Simulation summary

## Tl<sub>2</sub>ZrSeS<sub>2</sub> in P2<sub>1</sub>/m
r2SCAN results
r2SCAN-calculated gap in the absence of spin-orbit effects: 0.84 eV

## ordered W<sub>0.75</sub>Mo<sub>0.25</sub> in R-3m
r2SCAN results
bulk elastic modulus: 309 GPa

## K<sub>2</sub>Ac<sub>2</sub>RhO<sub>7</sub> in R-3c
r2SCAN results
effective hole mass parallel to the ab plane: 5.2 mₑ
m*<sub>h</sub>,∥c: 2.2 mₑ

## Ca2FeRuB2 in P-4m2
r2SCAN+rVV10 results
electron population outside the atomic regions per formula unit: 0.40

## SrMgNiGe<sub>2</sub> in I-4m2
r2SCAN results
resistivity–mean free path product along the worst axis: 16.6 ×10⁻¹⁶ Ω m²

## Al2Se3 in P3m1
r2SCAN+rVV10 results
electron band mass: 0.37 mₑ

## LaYCu<sub>2</sub>Bi<sub>4</sub> in P4mm
r2SCAN+rVV10 results
R at λ = 450 nm: 55 %
R at λ = 550 nm: 52 %
R at λ = 633 nm: 52 %
R at λ = 650 nm: 52 %

## ZnThN<sub>2</sub> in R-3m
r2SCAN results
formation energy per atom: -1.12 eV per atom

## FeNi<sub>6</sub>Zn<sub>5</sub> in Cmmm
r2SCAN results
volume: 11.5 Å^3/atom

## Ti<sub>6</sub>AlSi in P-6m2
r2SCAN results
remark: metallic, and in good metals electrons carry most of the heat
B/G: 2.99
longitudinal wave velocity: 6.51 km s⁻¹
transverse acoustic velocity: 3.13 km s⁻¹
average sound speed v<sub>avg</sub>: 3.52 km s⁻¹
T<sub>Debye</sub>: 416 K
minimum lattice thermal conductivity: 1.1 W/m-K

## Ag2Au2Sb in P4/mbm
r2SCAN results
mean atoms-in-molecules (AIM) charge on Ag: 0.21 e
mean atoms-in-molecules (AIM) charge on Au: -0.37 e
mean atoms-in-molecules (AIM) charge on Sb: 0.32 e

## RbCeSn<sub>2</sub>Br<sub>8</sub> in P-1
r2SCAN+U results
magnetic moment per atom: 0.08 Bohr magnetons per atom

## SrCuBi in P6<sub>3</sub>/mmc
HSE06 results
theoretical smallest direct band-gap energy E<sub>g</sub>,dir: 0.25 eV
theoretical band gap with SOC: 0.00 eV

## AsOCl in P2<sub>1</sub>/c
r2SCAN+rVV10 shifted to the HSE06 gap results
589 nm refractive index along an indicatrix axis inclined at 15° to a: 1.82
refractive index at 589 nm for light polarized along b: 1.89
n (λ = 589 nm, E at 14° to c): 2.32

## TlPdBr<sub>3</sub> in C2/c
HSE06 results
theoretical E<sub>g</sub>: 1.73 eV

## C<sub>16</sub>H<sub>18</sub>O<sub>2</sub> in C2/c
r2SCAN+rVV10 results
m<sub>e</sub>* along b: 1.1 mₑ
m<sub>e</sub>*[001]: 1.8 mₑ

## He in Fm-3m
HSE06 results
remark: HSE06's gap comes out well under the semilocal one, so its electrons may have settled in another state
theoretical smallest direct band-gap energy E<sub>g</sub>,dir: 17.34 eV
theoretical band gap with SOC: 17.31 eV

## Co<sub>2</sub>Mn<sub>3</sub>Fe(PO<sub>4</sub>)<sub>6</sub> in P1
r2SCAN+U results
J<sub>s</sub>: 0.14 T

## TmMo2O7F in P2/c
r2SCAN results
thulium 5d occupation number per atom: 1.0
thulium 5d band centre (filled states only, valence band top at zero): -3.28 eV
molybdenum 4d occupation number per atom: 3.3
molybdenum 4d band centre (filled states only, valence band top at zero): -3.87 eV
oxygen 2p occupation number per atom: 4.7
oxygen 2p band centre (filled states only, valence band top at zero): -2.16 eV

## Y<sub>3</sub>RhIr<sub>2</sub>In<sub>2</sub>Sn in Amm2
r2SCAN results
bulk elastic modulus: 118 GPa

## Chevrel-phase CuMo<sub>6</sub>Se<sub>8</sub>
r2SCAN results
minimum Cu–Se interatomic distance: 2.30 Å
minimum Mo–Se interatomic distance: 2.54 Å

## Y<sub>2</sub>Rh<sub>3</sub>CuGa<sub>4</sub> in P-4m2
r2SCAN results
R at λ = 450 nm: 53 %
R at λ = 550 nm: 49 %
R at λ = 633 nm: 60 %
R at λ = 650 nm: 62 %

## Co<sub>3</sub>B in Cmcm
r2SCAN results
J<sub>s</sub>: 1.36 T
spin polarization at the Fermi level: -60 %
experiment: Co3B (Fe3C type, Pnma): saturation moment per atom = 0.833 μB

## Zr<sub>2</sub>FePd<sub>9</sub> in P4/mmm
r2SCAN results
formation energy per atom: -0.62 eV per atom